Simulation summary

When a (013)-oriented orthorhombic ZrFeCo surface (Imma, orthorhombic) is calculated with r2SCAN, the E$_{vac}$ − E$_F$ is 3.9 eV.

When the (001) PtIrCsSi₂ surface (I-4m2, No. 119) is calculated with r2SCAN, the E$_{vac}$ − E$_F$ is 1.2 eV.

When a (103)-oriented orthorhombic holmium digallide surface (Imma, orthorhombic) is calculated with r2SCAN, the E$_{vac}$ − E$_F$ is 4.0 eV.

When a (0001)-oriented D019 WIr$_3$ surface is calculated with r2SCAN, the E$_{vac}$ − E$_F$ is 5.4 eV.

When a (001)-oriented tetragonal Rh$_2$AlSn surface (P4/mmm, tetragonal) is calculated with r2SCAN, the E$_{vac}$ − E$_F$ is 4.1 eV.

We ran r²SCAN+rVV10 on a (001)-oriented monoclinic BaSrIr surface (P2$_1$/m, monoclinic) and found that its E$_{vac}$ − E$_F$ is 2.6 eV.

When the (001) surface of RhTeBr (Pmmn) is calculated with r²SCAN+rVV10, the E$_{vac}$ − E$_F$ is 6.1 eV.

We ran r2SCAN on the (061) surface of Ir2CuB (Cmcm) and found that its E$_{vac}$ − E$_F$ is 4.9 eV.

When a (0001)-oriented hexagonal Al$_2$Cr$_2$Te$_5$ surface (P6$_3$/mmc, hexagonal) is calculated with r²SCAN+rVV10, the E$_{vac}$ − E$_F$ is 3.5 eV.

We ran r2SCAN on a (10-12)-oriented hexagonal Hf$_3$V$_2$Si$_3$ surface (P6$_3$/mcm, hexagonal) and found that its E$_{vac}$ − E$_F$ is 4.1 eV.

When a (110)-oriented tetragonal TaAu$_2$ surface (I4/mmm, tetragonal) is calculated with r2SCAN, the E$_{vac}$ − E$_F$ is 4.9 eV.

We ran r2SCAN on a (001)-oriented tetragonal ReAlGe surface (P4/nmm, tetragonal) and found that its E$_{vac}$ − E$_F$ is 4.8 eV.

When a (001)-oriented tetragonal TaWCoPb surface (I4/mmm, tetragonal) is calculated with r2SCAN, the E$_{vac}$ − E$_F$ is 4.4 eV.

When the (001) surface of Sc2TaN2 (P4/nmm) is calculated with r2SCAN, the E$_{vac}$ − E$_F$ is 2.6 eV.

When a (302)-oriented orthorhombic Sr$_3$CuZn$_2$Si$_3$ surface (Cmcm, orthorhombic) is calculated with LDA, the E$_{vac}$ − E$_F$ is 3.7 eV.

We ran r2SCAN on a (0001)-oriented rhombohedral ThHf$_2$ZrN$_4$ surface (R-3m, rhombohedral) and found that its E$_{vac}$ − E$_F$ is 3.2 eV.